When a C atom (bonded to 2 H and 2 C) of intact adsorbed 3-hexyne on bare Ru(0001) slab (adsorbed at a surface density of 0.99 × 10¹⁴ per cm²) is calculated with PBEsol ΔSCF on r²SCAN+rVV10 geometries (remark: not checked against measurements), the core-level C 1s binding-energy shift (relative to C bonded to 2 H and 2 C in gaseous hexyne, after adding the adsorbate-free surface's work function) is -1.48 eV.

When a C atom (in C2H5O2; bonded to 3 H and C) of reacted acetic acid (turned into C2H5O2 (with H from the slab, on Si)) on H/Si(110) (1 ML, one H on each top Si) (adsorbed at a surface density of 0.80 × 10¹⁴ per cm²) is calculated with r²SCAN ΔSCF on r²SCAN+rVV10 geometries (remark: not checked against measurements; other products may be lower), the C 1s BE shift (reference: C attached to C and 3 H in AcOH vapor) is -1.78 eV, the C 1s chemical shift in the initial-state approximation, referenced to carbon bonded to 3 H and one C in the free AcOH molecule is -0.28 eV and the final-state contribution to the C 1s core-level shift relative to C bonded to 3 H and C in gas-phase AcOH is -1.50 eV.

We ran r²SCAN ΔSCF on r²SCAN+rVV10 geometries on a C atom (bonded to 3 H and N; one of 6 alike) of intact adsorbed Al(NMe2)3 on bare RuAl(110) (coverage 1.00 per nm²) (remark: not checked against measurements) and found that its core-level C 1s binding-energy shift (relative to C bonded to 3 H and N in gaseous Al(NMe2)3, after adding the adsorbate-free surface's work function) is -0.83 eV, its initial-state part of the C 1s shift (relative to C bonded to 3 H and N in gaseous Al(NMe2)3, after adding the adsorbate-free surface's work function) is 1.35 eV and its final-state (screening) part of the C 1s shift (relative to C bonded to 3 H and N in gaseous Al(NMe2)3, after adding the adsorbate-free surface's work function) is -2.18 eV.

When a C atom (in C2H7NSi; bonded to 3 H and N; one of 2 alike) of the adsorbed product of the step O-SiH(NMe2)2* + H → O-SiH(NMe2)* + HNMe2 (earlier: SiH(NMe2)3 binds at O-H and loses NMe2 as HNMe2) on SiO$_{2}$(101) (α-cristobalite, single SiOH: 4.9 nm⁻²) (adsorbed at a surface density of 0.61 × 10¹⁴ per cm²) is calculated with PBEsol ΔSCF on r²SCAN+rVV10 geometries (remark: not checked against measurements; the product may have lower forms), the shift in carbon 1s binding energy from that of carbon bonded to 3 H and N in tris(dimethylamino)silane vapour is 0.21 eV.